DFT results

gas-phase reaction HfCl3(NMe2) → HfCl3 + NMe2
functional: a collision-limit estimate on r²SCAN-D4//PBE0-D3(BJ)
remark: not checked against measurements
log10 of an upper bound on the high-pressure rate constant in s⁻¹ (200 °C): -23.0
log10 of an upper bound on the high-pressure rate constant in s⁻¹ (300 °C): -15.7
log10 of an upper bound on the high-pressure rate constant in s⁻¹ (400 °C): -10.6

H at an interstitial site in amorphous In-Ga-Zn oxide (In:Ga:Zn = 1:4:1 at. ratio), number of atoms: 174, sample index: 6, Fermi level: CBM, reference: ½H2
functional: HSE06 (relaxed in HSE06)
remark: a learned potential made the glass; not checked against measurements
formation energy at the most stable site (charge +1): -0.66 eV
formation energy at the most stable site (charge -1, counting only the hydride at -1): 0.02 eV

Ru(0001)-p(2×2)-O (θ = 1/4, hcp sites), surface Ru atom (bonded to 9 Ru, and to Cl and Si of the adsorbate; 1.2 Å below the adsorbate-free surface's top heavy atom) beside reacted SiH3Cl (split into ClHSi (on O and Ru) and 2 × H (on Ru)), adsorbed at a surface density of 0.99 × 10¹⁴ per cm²
functional: r²SCAN ΔSCF on r²SCAN+rVV10 geometries
remark: its lab check passed, but had no case like this; other products may be lower
core-level Ru 3d5/2 binding energy (from the Fermi level, calibrated to one measured line): 279.71 eV
core-level Ru 3d5/2 binding-energy shift (relative to the substrate's own line): -0.29 eV
initial-state part of the Ru 3d5/2 shift (relative to the substrate's own line): -0.25 eV
final-state (screening) part of the Ru 3d5/2 shift (relative to the substrate's own line): -0.04 eV

α-quartz SiO2 (P3221), vanadium replacing Si, charge -1, spin 1, about C2 symmetry, nucleus: O with 2 Si at 1.60 to 1.63 Å, 3.56 Å from the atom with the most spin, mean of 4 alike
functional: HSE06
isotropic ¹⁷O hyperfine coupling a: -0.34 MHz
axial ¹⁷O hyperfine coupling b (A∥ = a + 2b): -0.23 MHz
quadrupole coupling eQVzz/h of ¹⁷O: -5.42 MHz
field-gradient asymmetry η: 0.21
net spin on the atom (in its Voronoi cell): 0.000 electrons

amorphous Ga-Zn mixed oxide with a molar Ga-to-Zn ratio of 1:2, Zn atom (neighbours O at 1.91, 1.91, 1.99 and 2.13 Å; H at 1.87 Å; nearest metal Zn at 2.98 Å; 1.87 Å from the defect) at interstitial H (charge 0; as H on metal; nearest metals Zn at 1.7 Å, Zn at 1.8 Å, Zn at 1.9 Å, Zn at 2.8 Å and Zn at 3.5 Å)
functional: LAK on r²SCAN geometries
remark: a learned potential made the glass; the structure isn't a minimum in HSE06; the isotropic part lacks core polarization; this form is never the stable one in HSE06
isotropic ⁶⁷Zn hyperfine coupling: -18.2 MHz
principal ⁶⁷Zn hyperfine value (smallest in size): -7.7 MHz
principal ⁶⁷Zn hyperfine value (middle in size): -18.7 MHz
principal ⁶⁷Zn hyperfine value (largest in size): -28.3 MHz

chd adsorbed on Si-terminated C54-TiSi2(111), chd: 1,3-cyclohexadiene
functional: RPBE//rev-vdW-DF2
remark: the same calculation in rev-vdW-DF2 missed its lab check
adsorption energy (negative if bound): 0.32 eV
formation energy (against CH4(g) and H2(g)): 7.58 eV

amorphous In-Ga-Zn oxide (In:Ga:Zn = 5:1:6), O atom (bonded to 1 In and 3 Zn at 1.92 to 2.18 Å), defect-free, quenched sample 2
functional: LAK on r²SCAN geometries
remark: such values missed their lab check; a learned potential made the glass
quadrupole coupling C_Q of ¹⁷O: -2.08 MHz

gaseous SnCl3(O2CH), name: trichloro(formato)tin
functional: binary-encounter-Bethe (BEB) theory on Hartree-Fock orbitals with an ωB97M-V threshold
remark: not checked against measurements
electron-impact ionization rate coefficient (Maxwellian electrons, kT = 2 eV): 1.6e-16 m³/s
electron-impact ionization rate coefficient (Maxwellian electrons, kT = 3 eV): 1.9e-15 m³/s
electron-impact ionization rate coefficient (Maxwellian electrons, kT = 5 eV): 1.6e-14 m³/s
electron-impact ionization rate coefficient (Maxwellian electrons, kT = 10 eV): 9.5e-14 m³/s

gaseous SiF2ClI, name: chlorodifluoroiodosilane
functional: ωB97M-V//ωB97X-D3(BJ)
Si 3s share of the extra electron's orbital in the relaxed anion: 30 %
I 5p share of the extra electron's orbital in the relaxed anion: 29 %
Si 3p share of the extra electron's orbital in the relaxed anion: 17 %
Cl 3p share of the extra electron's orbital in the relaxed anion: 13 %
F 2p share of the extra electron's orbital in the relaxed anion: 4 %
share of the extra electron's orbital in the relaxed anion that lies outside the free atoms' occupied shells: 5 %

gaseous GaCl2(NSi2H6), name: dichloro(disilylamido)gallium
functional: r²SCAN-D4//ωB97X-D3(BJ)
remark: this method's mean absolute error is over its lab check's limit
vertical ionization energy: 9.63 eV

bare Cu(111) surface, reaction Ru(tmm)(CO)3 → Ru(tmm)(CO)2* + CO* (Ru(tmm)(CO)3 = tricarbonyl(trimethylenemethane)ruthenium) at a full inhibitor layer of ethanethiol (bound by EtSH → C2H5S* + ½ H2; 6.1 per nm²), less one molecule per cell,, 1.48 nm² surface unit cell, gas-phase pressure of 10 Pa
functional: transition-state theory on r²SCAN+rVV10
remark: not checked against measurements; a surface atom is drawn up, over an unknown barrier; from a constrained structure, not a true saddle; with estimated vibrations
log10 of the prefactor of the reaction from the adsorbed state in s⁻¹ (250 °C): 13.0
log10 of the rate constant of the reaction from the adsorbed state in s⁻¹ (250 °C): 0.2

amorphous Al2O3 with 7.2 OH/nm², reaction C4H7O2* + H* → C3H8 + CO2* at a full inhibitor layer of butanoic acid (bound by nPrCOOH + OH* → C4H7O2* + H2O; 4.5 per nm²), 1.11 nm² of surface per supercell
functional: r²SCAN+rVV10
remark: one patch of a glass that a learned potential made; the slab has a lower form
H-C distance at the transition state (a bond that the reaction forms): 1.32 Å
C-C distance at the transition state (a bond that the reaction breaks): 1.97 Å
O-H distance at the transition state (a bond that the reaction breaks): 1.40 Å
lower bound on the transition state's imaginary frequency: 1134 cm-1

amorphous In-Ga-Zn oxide (In:Ga:Zn = 1:3:2), In atom (neighbours O at 2.05, 2.08, 2.14 and 2.28 Å; nearest metal Ga at 2.87 Å; 5.02 Å from the defect) at an O vacancy holding one H (charge 0; as H on metal; the missing O was bonded to 2 Ga and 1 Zn; nearest metals Ga at 1.9 Å, Zn at 1.9 Å, Ga at 2.5 Å, Ga at 3.2 Å and In at 3.4 Å)
functional: LAK on r²SCAN geometries
remark: not checked against measurements; a learned potential made the glass; the isotropic part lacks core polarization; this form is never the stable one in HSE06
isotropic ¹¹⁵In hyperfine coupling: 1957 MHz
principal ¹¹⁵In hyperfine value (smallest in size): 1898 MHz
principal ¹¹⁵In hyperfine value (middle in size): 1904 MHz
principal ¹¹⁵In hyperfine value (largest in size): 2068 MHz

cubic ScNi2Ga (Fm-3m), grain-boundary-free, perfectly rough surfaces (p = 0), orientationally averaged
functional: PBEsol + a Boltzmann size-effect model
remark: not checked against measurements; its bulk resistivity comes from a calculation that missed its lab check
square-wire resistivity at 295 K (5 nm wide): 37.7 μΩ cm
square-wire resistivity at 295 K (10 nm wide): 28.2 μΩ cm
square-wire resistivity at 295 K (20 nm wide): 23.5 μΩ cm
square-wire resistivity at 295 K (50 nm wide): 21.0 μΩ cm

amorphous In-Ga oxide (In:Ga = 3:1), In atom (bonded to 5 O; 3.90 Å from the defect) at an O vacancy (charge +2; the missing O was bonded to 1 In and 2 Ga; nearest metals Ga at 2.1 Å, In at 2.3 Å, Ga at 2.8 Å, In at 3.4 Å and Ga at 3.4 Å)
functional: r2SCAN
remark: such values missed their lab check, which had only other elements; a learned potential made the glass; includes a lasting rearrangement of the glass; the sign means little, as η is near 1
quadrupole coupling C_Q of ¹¹⁵In: -164 MHz
field-gradient asymmetry η: 0.90

Bi at the coincidence interface of Cu(111) with bcc Ta(110), one solute atom per 0.78 nm², matched at 14:10 surface cells, rotated by 10.2°, Ta strained by 3.1% and -2.7%
functional: RPBE
remark: the same calculation in r2SCAN missed its lab check; an idealized interface, with no sites tried inside the Ta; the conductor would break within itself first
Rice-Wang change in the work of separation per solute atom (negative if embrittling) (solute on the Cu fracture surface): -1.54 eV

h-BN (P63/mmc), Zr on B's site
functional: r²SCAN+rVV10 with HSE06 band edges
remark: such peaks were too low in GaN; this method missed its lab check on levels
emission peak if radiative (hole capture at charge 0): 3.19 eV

elementary step AlH3* + * → AlH2* + H* on W(110)
functional: r²SCAN+rVV10//rev-vdW-DF2
remark: this method puts whole depositions too far uphill
reaction energy (each species adsorbed separately): -0.23 eV

CH3N(CH)NH2* dissociation into CH3NCH* and NH2* on Rh(111)
functional: rev-vdW-DF2
remark: this method missed its lab check
activation barrier from the adsorbed reactant: 0.24 eV

amorphous SiOC (9 at.% C, no H, modeled as Si42C10O64), one Cl2 molecule
functional: transition-state theory on rev-vdW-DF2 on r²SCAN+rVV10 geometries
remark: not checked against measurements; the glass is a bond-switching model; may hold only below about 10^2 Pa; for the intact gas, which may also react with the glass; may be too low, as a cell with no path isn't counted; uncertain by an order of magnitude or more; a real film may be far more permeable; in some cells the top is approximate, as no saddle converged
log10 of the permeability in mol/(m s Pa) (dilute gas, 25 °C, median over 4 cells): -33.2

Si substituting for Ni at the metastable form of the coincidence interface of Si-terminated NiSi2(111) with O-terminated α-quartz SiO2(0001), one antisite atom per 0.88 nm², matched at 7:4 surface cells, rotated by 19.1°, SiO2 strained by 2.4% and 2.4%
functional: RPBE
remark: the same calculation in r2SCAN missed its lab check; an idealized interface, with no sites tried inside the SiO2; the partner has distorted; the clean interface may be only metastable; the fracture surfaces are metastable; the conductor would break within itself first; the bare oxygen-rich face may have a lower form
Rice-Wang change in the work of separation per antisite atom (negative if embrittling) (antisite atom on the NiSi2 fracture surface): -0.89 eV

thermal ALD of Mo on Mo(321) from Mo(N(CH3)2)4, then O2, then H2, doses: 10 Pa for 2 s then 100 Pa for 10 s then 100 Pa for 10 s, with 5 s purges
functional: a mean-field microkinetic model on optB88-vdW//rev-vdW-DF2 (worse than guessing on published processes)
remark: this model missed its lab check; every site acts as a step edge in the model; the model has no sink for the precursor's carbon, so any that stays limits growth; saturation is unsure, as dense layers rebuild the surface; no growth of Mo, with solid MoO2 favoured; that may be false, as this functional puts deposition too far uphill
net Mo growth per cycle (100 °C): 0.00 atoms/nm²
net Mo growth per cycle (200 °C): 0.00 atoms/nm²
net Mo growth per cycle (300 °C): 0.00 atoms/nm²

adlayer of TiCp on Si-terminated TiSi(210) (axes b < c < a), slab area 0.97 × 10⁻¹⁴ cm² per cell
functional: RPBE//rev-vdW-DF2
remark: not checked against measurements
mean formation energy per adsorbate (1.0 per nm², against Ti(s), CH4(g) and H2(g)): 5.50 eV
mean formation energy per adsorbate (2.1 per nm², against Ti(s), CH4(g) and H2(g)): 5.68 eV
mean formation energy per adsorbate (4.1 per nm², against Ti(s), CH4(g) and H2(g)): 5.94 eV

HfO2 in the tetragonal P42/nmc phase with 6.25% lanthanum and 6.25% niobium substitution on the cation sublattice, cell and ions relaxed to zero stress, single Hf28La2Nb2O64 SQS cell
functional: LDA
remark: not checked against measurements; the tetragonal cell is distorted, and is tetragonal only on average
shortest edge of the pseudocubic cell: 5.034 Å
middle edge of the pseudocubic cell: 5.059 Å
longest edge of the pseudocubic cell: 5.124 Å